Calculated properties

Formula  Space group  System  Method  Remark  Result
1.5×10²¹ cm⁻³ Al-doped Si3Ge (P-4m2 host, Si-site dopant fraction 4.17%)  -  ordered alloy, periodic array of neutral dopants, site beside 2 Si and 2 Ge, at the undoped r2SCAN lattice, site symmetry mm2, no spin-orbit coupling  TASK on r2SCAN geometries  not checked against measurements; another form is close in energy, and other methods may prefer it  EV − EF (undoped host with the same number of holes in jellium) 0.478 eV
the gas-phase reaction LaCp3(NHMe2) → LaCp3 + HNMe2  -  -  CCSD(T)//PBE0-D3(BJ)  not checked against measurements  DH_298 (bond dissociation enthalpy) 88.3 kJ mol⁻¹
a Si dangling bond (backed by three Si) near the interface of Al2O3/SiO2 on Si(001)  -  0.5 Å into the Si from interface 1, the upper (001) face of Si against SiO2  TASK  one site in one model; one charge is only metastable; the same calculation in HSE06 failed its lab check  +1/0 trap level above the silicon valence band edge -0.42 eV
amorphous Al2O3 with 7.2 OH groups/nm²  -  surface Al atom (bonded to 5 O, and to N of the adsorbate; 1.8 Å below the adsorbate-free surface's top heavy atom) beside intact adsorbed SiH3(NEt2), adsorbed at an areal density of 0.90/nm²  HSE06 ΔSCF on r2SCAN+rVV10 geometries  its lab check passed, but had no case like this; one small patch, and a learned potential made the glass; the surface is metastable, as it has a lower form  ΔEB(Al 2p3/2) relative to the substrate line 0.70 eV
an adlayer of CH3O on Al/Co-terminated CoAl(110)  -  0.91 nm² cell  r2SCAN+rVV10//rev-vdW-DF2  not checked against measurements; the surface itself rearranges; at best metastable in rev-vdW-DF2; the energy of spin polarization is rev-vdW-DF2's; the slab's lower magnetic state isn't used  average formation energy ΔE_form per adsorbed species at 13.2 adsorbates/nm², with gaseous CH4, H2O and H2 as references 0.90 eV
H2O⁺ + W(CO)4 + 2e⁻ fragmentation channel of gas-phase W(CO)4(OH2) under electron impact  -  -  PBE0-D3(BJ)//ωB97X-D3(BJ)  not checked against measurements  thermodynamic energy threshold E_thr at 0 K 13.54 eV
4H-SiC  -  F interstitial defect complexed with the C self-interstitial (F_i–C_i), 4H polytype, charge -2, spin 1/2, about Cs symmetry, nucleus: Si with 5 C at 1.90 to 1.93 Å, 1.93 Å from the atom with the most spin  hybrid DFT (HSE06)  the isotropic part lacks core polarization  isotropic hyperfine constant a(²⁹Si) 53.5 MHz; anisotropic HF interaction constant b for ²⁹Si (defined by A∥ = a + 2b) -3.41 MHz
ZrO2 (polar orthorhombic Pca2₁) doped with Ca on 3.12% of the cation sublattice and charge-balanced by vacancies on 1.56% of O sites  -  epitaxially strained to the (001) plane of the polar phase at -2% biaxial strain, in its own lowest-energy orientation, single Zr31CaO63 SQS  r2SCAN+rVV10  not checked against measurements  energy difference from the polar Pca2_1 film, E − E_film(Pca2_1) -24.6 meV per formula unit
the reaction Mo(CH3)Cl4* → MoCl4* + CH3* on Mo(321)  -  -  optB88-vdW//rev-vdW-DF2  this method puts whole depositions too far uphill  energy of reaction with all species adsorbed separately -1.10 eV
HfGa2  I4_1/amd  crystal structure from r2SCAN  LAK + Boltzmann transport with a constant mean free path  the same calculation in r2SCAN missed its lab check; a component's sign depends on the scattering that is assumed  ordinary low-field Hall coefficient RH for B ∥ a at 295 K (negative for electrons) 0.422 ×10⁻¹⁰ m³/C; ordinary weak-field Hall coefficient at 295 K with the field along the c axis (negative for electron-like carriers) 0.078 ×10⁻¹⁰ m³/C; ordinary Hall effect (OHE) coefficient averaged over orientations at 295 K (weak field, negative for electrons) 0.307 ×10⁻¹⁰ m³/C
Co  P6_3/mmc  (0001) cleavage through a layer of substitutional Be on Co sites, beryllium sheet concentration 4.78/nm², equivalent to 1 in every 4 primitive planar cells, neutral supercell, split at an interlayer distance of 1.98 Å  DFT (PBEsol)  -  rigid decohesion energy at an opening of 2.2 Å 4.652 J/m2; decohesion energy for complete rigid separation 5.015 J/m2
an isolated pair of neutral Co and Se atoms  -  lowest electronic state found, classical scattering by the repulsive part of the potential, by centre-of-mass energy  scalar-relativistic Hartree-Fock  not checked against measurements  diffusion cross section at 100 eV 3.74 Å²; diffusion cross section at 300 eV 2.33 Å²; diffusion cross section at 1000 eV 1.26 Å²; diffusion cross section at 3000 eV 0.632 Å²